{"formula": "rhombohedral NbCu3TeSe3", "sg": "R3m, rhombohedral", "case": "at 600 K", "xc": "DFT-r2SCAN", "force from third-order IFCs as % of that from second-order IFCs at classical thermal displacements": 28, "percent of heat-carrying phonon scattering due to four-phonon processes": 15, "wave-like tunneling share of κL in percent": 3}
{"formula": "CaMnF5", "sg": "C2/c", "xc": "r2SCAN+U", "magnetic moment [μ_B/atom]": 0.00}
{"formula": "Cu3TaTe2Se2", "sg": "Cmm2", "xc": "r2SCAN + spin-orbit coupling", "a-axis electrical conductivity per relaxation time σ/τ of the undoped material at 900 K [×10¹⁸ per Ω m s]": 0.0035, "intrinsic electrical conductivity in the b direction divided by the relaxation time at 900 K [×10¹⁸ per Ω m s]": 0.0031, "σc/τ (undoped, 900 K) [×10¹⁸ per Ω m s]": 0.0025}
{"formula": "monoclinic trilithium niobate (Li3NbO4)", "sg": "P2/c, monoclinic", "case": "holes", "xc": "r2SCAN + spin-orbit coupling", "Seebeck coefficient (1e+18 cm⁻³ doping, 300 K) [uV/K]": 723, "Seebeck coefficient (1e+19 cm⁻³ doping, 300 K) [uV/K]": 525, "Seebeck coefficient (1e+20 cm⁻³ doping, 300 K) [uV/K]": 327, "Seebeck coefficient (1e+21 cm⁻³ doping, 300 K) [uV/K]": 136}
{"formula": "LiNbO3-type magnesium titanium trioxide", "sg": "R3c, rhombohedral", "observed": "MgTiO3 (R-3): static permittivity 17 (ceramic, at 1 MHz)", "xc": "DFT-r2SCAN", "static εr": 21.9}
{"formula": "Nb2O3", "sg": "R-3", "case": "at 300 K", "xc": "DFT-r2SCAN", "lattice thermal conductivity κL in the a direction [W m⁻¹ K⁻¹]": 12, "lattice thermal conductivity κl in the b direction [W m⁻¹ K⁻¹]": 12, "κL,c [W m⁻¹ K⁻¹]": 14}
{"formula": "rhombohedral Ti8C5", "sg": "R-3m, rhombohedral", "xc": "DFT-r2SCAN", "a-axis resistivity at room temperature [μΩ-cm]": 41, "ρ (I ∥ c) at room temperature [μΩ-cm]": 50}
{"formula": "tetragonal Pt3Sb", "sg": "I4/mmm, tetragonal", "case": "holes", "xc": "HSE06 + spin-orbit coupling", "Seebeck coefficient (1e+18 cm⁻³ doping, 600 K) [uV/K]": -7, "Seebeck coefficient (1e+19 cm⁻³ doping, 600 K) [uV/K]": -6, "Seebeck coefficient (1e+20 cm⁻³ doping, 600 K) [uV/K]": -6, "Seebeck coefficient (1e+21 cm⁻³ doping, 600 K) [uV/K]": 3}